compound & system & theory & remark & incorporation energy of ½N₂ into the O vacancy (initial charge 0, final charge -1, Fermi energy at the CBM, negative if exothermic) [eV] & incorporation energy of ½N₂ into the O vacancy (initial charge +2, final charge -1, Fermi energy at the CBM, negative if exothermic) [eV] \\
\hline
nitrogen-on-oxygen substitutional defect in InGaZnO₄ (amorphous, 270 K/ps cooling) & at an O site originally bonded to Ga at 1.83 Å, Zn at 2.02 Å, In at 2.14 Å, In at 2.21 Å & DFT (r2SCAN) & a learned potential made the glass; not checked against measurements, and a related check on crystals missed; one site in one model & -0.11 & 0.08 \\